Computed values

DFT (r2SCAN) gives a neutral missing Al atom (V_Al) in hexagonal Al2P3Sc (P-6m2, hexagonal) (24-atom supercell) an average outward displacement of the defect's nearest neighbors of -0.010 Å and a maximum change in position of a host atom of 0.192 Å.
DFT (PBEsol) predicts that tetragonal MgPd12Sc3 (P4/mmm, tetragonal) has an electronic density of states near the Fermi level (within about 0.4 eV) of 0.775 states/eV per atom.
DFT (r2SCAN) gives the tetragonal CoCu2O2Se2Sr2(100) surface (I4/mmm, tetragonal) (5.8 Å thick) an electronic density of states near the Fermi level (within about 0.2 eV) of 0.183 states/eV per atom, a spin polarisation of the electronic states near the Fermi level of -62.15 % and a maximum site-projected spin moment of 2.519 Bohr magnetons.
optB88-vdW gives the monoclinic Mo6TaTi2(010) surface (C2/m, monoclinic) (6.6 Å thick) (remark: doubtful: it includes the strain energy of another functional's geometry) a specific surface energy of 2.89 J m⁻².
DFT-LDA predicts that a 2D sheet of trigonal F6InScSn (P3, trigonal) (2 monolayers) (remark: doubtful) has an ionization potential of 8.00 eV.
MACE-MPA-0 (machine-learned potential) gives the α-iron disilicide(110) surface (7.6 Å thick) a specific surface energy of 1.59 J m⁻².
HSE06+D3(BJ) predicts that a neutral N interstitial in H2HgNCl (Pmma) (40-atom cell, from the pure elements) (remark: doubtful: it includes the strain energy of another functional's geometry) has a defect formation energy of 2.43 eV.
r2SCAN+D3(BJ) gives a neutral native O interstitial (O_i) in hexagonal perovskite Ba3LaO9Ru2 (30-atom supercell) a calculated largest energy gap near the Fermi level of 0.288 eV and a calculated energy separation between the highest filled and lowest empty states of 0.288 eV.
Measurements on YScO3 (phase not stated) find a band gap of 5.8 eV (film, co-sputtered on Ge). optB88-vdW gives orthorhombic perovskite yttrium scandate a calculated largest energy gap near the Fermi level of 4.532 eV and a calculated energy separation between the highest filled and lowest empty states of 4.532 eV.
HISS+SOC gives the cubic Cl6Cs2KRh(110) surface (Fm-3m, cubic) (7.4 Å thick) a calculated bandgap energy of 4.24 eV.
DFT (r2SCAN) predicts that the cubic manganese(111) surface (Pm-3n, cubic) (4.1 Å thick) has a total magnetic moment per atom of 4.10 Bohr magnetons per atom.
DFT (PBEsol) predicts that Al-site In (In_Al) in orthorhombic AlAu (Cmcm, orthorhombic) (substituted fraction x = 1/12) (remark: doubtful) has an electronic density of states near the Fermi level (within about 0.4 eV) of 0.257 states/eV per atom.
DFT (r2SCAN) gives Rh-site Ru (Ru_Rh) in skutterudite rhodium triphosphide (substituted fraction x = 1/8) a lattice parameter a of 8.023 Å, a mean dopant-site bond length (CN = 6) of 2.334 Å and a change in average atomic volume of -0.121 %.
DFT (r2SCAN) gives the (110) surface of Ru2CoNi2Al5 (P4mm) (8.3 Å film) a mean NN distance of 2.454 Å, a distance between the top and bottom atomic planes of the slab of 6.353 Å and a shortest interatomic contact of 2.341 Å.
hybrid DFT (HSE06) predicts that monoclinic ordered Sn0.25Si0.75Se2 (C2, monoclinic) has a Voigt–Reuss–Hill shear modulus of 13.39 GPa, an isotropic Young's modulus in the Voigt–Reuss–Hill (VRH) scheme of 32.69 GPa, a polycrystalline Poisson's ratio ν (Hill average) of 0.220, a speed of sound (longitudinal, polycrystalline) of 3.027 km/s, a shear sound speed (polycrystalline) of 1.813 km/s and a θD from the mean sound velocity of 195.9 K.
DFT (PBEsol) gives a neutral missing Sr atom (V_Sr) in tetragonal CoLaSrY2 (P4/mmm, tetragonal) (30-atom supercell, referenced to the pure elements) a defect formation energy of 1.23 eV.